We ran r²SCAN molecular dynamics on the recoil ejection of SiF2 from the surface of Si₀.₅Ge₀.₅(100) (2×1), H-capped on every dimer atom, with 4.9 nm⁻² of the H exchanged for F (kick along the outward normal to the group SiF2 as a whole, which has 2 Si-Si bonds to the surface and whose Si lies 3.01 Å below the highest atom, 1.22 nm² cell at 0 K, one trajectory after a recoil of 5.502 eV) and found that its rise of the SiF2 (at 13.3 fs) is 0.52 Å, its rise of the SiF2 (at 28.3 fs) is 1.02 Å, its rise of the SiF2 (at 47.8 fs) is 1.51 Å, its rise of the SiF2 (at 89.8 fs) is 2.01 Å, its rise of the SiF2 (at 269.8 fs) is 2.50 Å and its rise of the SiF2 (at 383.8 fs) is 3.01 Å.